Computed values

| formula | system | method | remark | result |
|---|---|---|---|---|
| gas-phase abstraction pathway from Al(CH3)2Cl + SiH3 to Al(CH3)2 + SiH3Cl | - | PBE0-D3(BJ)//ωB97X-D3(BJ) | - | reaction enthalpy ΔHr (298 K) 56.0 kJ mol⁻¹ |
| two-atom system of uncharged I and Ba in free space | lowest electronic state found, head-on collision, vs. center-of-mass energy | scalar-relativistic PBE0 | not checked against measurements | closest-approach distance at 1 eV 2.286 Å; closest-approach distance at 3 eV 2.193 Å; closest-approach distance at 10 eV 1.990 Å; closest-approach distance at 30 eV 1.716 Å; closest-approach distance at 100 eV 1.352 Å; closest-approach distance at 300 eV 1.037 Å |
| amorphous In-Zn oxide (In:Zn = 1:5) | 12 O atoms (those within 4 Å of the defect) at an O vacancy (charge 0; the missing O was bonded to 4 Zn; nearest metals Zn at 1.7 Å, Zn at 1.9 Å, Zn at 2.1 Å, Zn at 2.8 Å and Zn at 2.9 Å) | r2SCAN | not checked against measurements; a learned potential made the glass; it may ionize in a larger cell | average initial-state O 1s core-level binding energy shift relative to the same atoms in the defect-free structure 0.04 eV |
| fluorinated monoclinic HfO2(-111) surface at a F coverage of 18.3 nm⁻² | reaction Hf(acac)3* + F* + Sn(acac)2(g) → Hf(acac)4* + SnF(acac)(g) at a top Hf atom (originally bonded to already come out onto the surface, 6.3 Å from its site, and has 6 F), with surface reconstruction, 1.31 nm² surface cell | r2SCAN+rVV10 | not checked against measurements; a state may be metastable; crowded by its periodic images; the surface has many rebuilt forms, and lower ones may exist; the surface is metastable, as it has a lower form | reaction energy of the ligand uptake step 0.47 eV |
| surface-bound CN on the (110) facet of molybdenum | surface cell area 1.12 nm² | optB88-vdW//rev-vdW-DF2 | - | mean formation energy per adsorbate at 0.9 per nm², referenced to CH4(g), NH3(g) and H2(g) 0.43 eV; mean formation energy per adsorbate at 1.8 per nm², referenced to CH4(g), NH3(g) and H2(g) 0.36 eV; mean formation energy per adsorbate at 2.7 per nm², referenced to CH4(g), NH3(g) and H2(g) 0.44 eV; mean formation energy per adsorbate at 3.6 per nm², referenced to CH4(g), NH3(g) and H2(g) 0.47 eV; mean formation energy per adsorbate at 4.5 per nm², referenced to CH4(g), NH3(g) and H2(g) 0.57 eV; mean formation energy per adsorbate at 5.3 per nm², referenced to CH4(g), NH3(g) and H2(g) 0.65 eV |
| amorphous SiBCN with 8% H (modelled as Si28B24N54C8H10) | reaction B-C + H2 → B-H + H-C of one molecule with one B-C bond, lowest found in a search over such bonds | r2SCAN+rVV10 | barely checked against measurements; the glass is a bond-switching model; this glass's gap and easiest reactions may be those of defects; probably about 0.2 eV too low, to judge by coupled cluster on molecules | energy of the transition state with respect to the separated reactants (free molecule and glass) 0.45 eV |
| product complex of the gas-phase protolysis CoCp(CO)2 + HI → CoI(CO)2 + CpH | spin singlet | ωB97X-D3(BJ) | - | entropy difference ΔS vs. free reactants (298 K, 1 bar) -162.1 J/(mol K); Hirshfeld charge of the first reactant fragment 0.23 e |
| polar orthorhombic ZrO2 with both Si substitution (3.12% of cation sites) and uncompensated O-site vacancies (1.56% of O sites) | fully relaxed Zr31SiO63 supercell, one special quasi-random structure | r2SCAN+rVV10 | - | density (ρ) 5.969 g/cc; ω_eff of the polar phonons 303 1/cm |
| amorphous HfO2 with 6.7 OH per nm² | reaction [C5H9O2]* + HfCp(NMe2)3 → NMe2* + [C5H9O2]Hf(C5H5)(NMe2)2* (HfCp(NMe2)3 = (cyclopentadienyl)tris(dimethylamido)hafnium) at a full inhibitor layer of pivalic acid (bound by tBuCOOH + OH* → C5H9O2* + H2O; 3.3 per nm²), 1.19 nm² cell, gas at 10 Pa | transition-state theory on r2SCAN+rVV10 | not checked against measurements; from a constrained structure, not a true saddle; one patch of a glass that a learned potential made; the final products' energy is unknown; with estimated vibrations | log10 of the site-normalized net reaction rate in s⁻¹ at 150 °C, with competing channels neglected -33.3; log10 of the site-normalized net reaction rate in s⁻¹ at 250 °C, with competing channels neglected -28.3; log10 of the site-normalized net reaction rate in s⁻¹ at 350 °C, with competing channels neglected -24.9 |
| gaseous Si(NEt2)(OMe)2 | name: (diethylamido)dimethoxosilicon | ωB97M-V//ωB97X-D3(BJ) | - | Si 3p weight in the hole orbital created by vertical ionization 34 %; Si 3s weight in the hole orbital created by vertical ionization 22 %; N 2p weight in the hole orbital created by vertical ionization 18 %; O 2p weight in the hole orbital created by vertical ionization 10 %; C 2p weight in the hole orbital created by vertical ionization 7 %; proportion of the orbital losing an electron on vertical ionization that is not described by the free atoms' occupied shells 4 % |
| an adatom of Te on free-standing monolayer 2H-MoTe2 | - | r2SCAN+rVV10 + spin-orbit coupling | such values missed their lab check | (-1/0) charge transition level above the VBM 1.26 eV; (-1/0) charge transition level below the CBM -0.22 eV; ε(0/-1) vs. vacuum -3.68 eV |
| 4H-SiC(0001) surface with one OH group bonded to each topmost Si | reaction Mo(CO)6 → Mo(CO)5* + CO, A = 0.98 nm², P = 10 Pa | transition-state theory on r2SCAN+rVV10 | this method missed its lab check on sticking probabilities; on the hexagonally stacked one of this polytype's two terraces | log10 of the site-normalized net reaction rate in s⁻¹ at 150 °C, with competing channels neglected -13.1; log10 of the site-normalized net reaction rate in s⁻¹ at 250 °C, with competing channels neglected -10.5; log10 of the site-normalized net reaction rate in s⁻¹ at 350 °C, with competing channels neglected -8.7; log10 of the site-normalized net reaction rate in s⁻¹ at 450 °C, with competing channels neglected -7.4 |